Simulation summary

Co₂PtPd intermetallic (space group No. 65)
functional: PBE
magnetization M: 1.13 μB per atom

SmCr₂GeC (space group No. 63)
functional: PBE
E_f: -0.26 eV atom⁻¹

WMoSe2Te2 (space group Pm), +1.8% shear strain between [100] and [010]
functional: PBE+D3(BJ)
mean distance to the closest neighbouring atom: 2.610 angstrom
distance from molybdenum to the closest atom in its first coordination shell: 2.514 angstrom
largest Mo–ligand distance in the first coordination shell: 2.867 angstrom

In₂GaAsSb₂ (space group No. 44), (010) in-plane biaxial strain of +3.6%
functional: PET-OMat-S (machine-learned potential)
remark: without LO-TO splitting
highest optical phonon frequency at Γ: 190 1/cm

ordered Sn₀.₂Ge₀.₄Si₀.₄ (space group No. 160), pressurized to 2 GPa
functional: PBEsol
computed bandgap energy: 0.00 eV

titanium nickel cobalt silicide TiNiCo₂Si₂ (space group No. 14), shear strain of +2.4% between the [100] and [010] directions
functional: LDA
density of electronic states g(E) within roughly 0.4 eV on either side of the Fermi level: 0.756 states/eV per atom

RbGaF4 (space group I-4m2)
functional: LDA
G_Hill: 14.95 GPa
aggregate Young's modulus Y (VRH): 39.10 GPa
C11: 62.23 GPa
C12: 20.00 GPa
C13: 25.09 GPa

LiSbO₂ (space group No. 99)
functional: r2SCAN
remark: doubtful: it includes the strain energy of another functional's geometry
E_f: -1.59 eV atom⁻¹

Sc2LuAlO6 (space group R3)
functional: SevenNet-0 (machine-learned potential)
G_Hill: 81.11 GPa
aggregate Young's modulus Y (VRH): 211.6 GPa
C11: 308.6 GPa
C12: 146.9 GPa
C13: 116.9 GPa
C33: 257.4 GPa

yttrium indium nitride YInN₂ (space group No. 164), pressurized to 8 GPa
functional: PBEsol
volume change: -4.148 %

TaNbN2 (space group P-6), -2.4% biaxial strain in the (0001) plane, other dimensions held
functional: PBE
mean distance to the closest neighbouring atom: 2.062 angstrom
distance from tantalum to the closest atom in its first coordination shell: 2.135 angstrom
largest Ta–ligand distance in the first coordination shell: 2.141 angstrom

ordered Hf₀.₅Ti₀.₅VO₄ (space group No. 44), (001) in-plane biaxial strain of -0.8%
functional: LDA
largest V–ligand distance in the first coordination shell: 1.965 angstrom
out-of-plane strain normal to (001): 0.588 %

TiTa2CN2 (space group P-6m2)
functional: LDA
magnetization M: 0.00 μB per atom

In2Ga3PSb4 (space group R3m)
functional: PBE
E_f: -0.11 eV atom⁻¹

YNbCoAu (space group Amm2), at 3 GPa
functional: r2SCAN
density of electronic states g(E) within roughly 0.2 eV on either side of the Fermi level: 0.459 states/eV per atom
average vF: 3.835 10⁵ m/s

Sr2TiSnO6 (space group Fm-3m), -0.8% uniaxial strain along [110]
functional: PET-OMat-S (machine-learned potential)
cell volume per atom: 13.0 A^3/atom

Na₅Sb₅P₆H₂ (space group No. 8), shear strain of +3% between the [100] and [010] directions
functional: HSE06@PBE
computed bandgap energy: 0.79 eV

Li₂TaSbN₄ (space group No. 12)
functional: HSE06@PBE
computed lowest direct band-gap energy E_dir: 2.151 eV

Ti₃Ta₂Ru₄Cu intermetallic (space group No. 99), (001) in-plane biaxial strain of +1.6%
functional: PBEsol
out-of-plane strain normal to (001): -1.531 %

K3VO4 (space group I-42m)
functional: HSE06+D3(BJ)
computed bandgap energy: 5.19 eV

h-BN (space group No. 194), (0001) in-plane biaxial strain of -0.75%
functional: rev-vdW-DF2
softest optical mode frequency at q = 0 (negative if unstable): 34.25 1/cm

lanthanum iron aluminum oxide La₃FeAl₂O₉ (space group No. 123), (110) in-plane biaxial strain of -2%
functional: SevenNet-0 (machine-learned potential)
cell volume per atom: 11.2 A^3/atom

W₂MoGe₃Si₃ (space group No. 8), (001) in-plane biaxial strain of +1.5%
functional: PBE
remark: doubtful
density of electronic states g(E) within roughly 0.2 eV on either side of the Fermi level: 0.160 states/eV per atom

ScGaAl2O6 (space group P-3m1)
functional: r2SCAN
remark: without LO-TO splitting
highest optical phonon frequency at Γ: 771 1/cm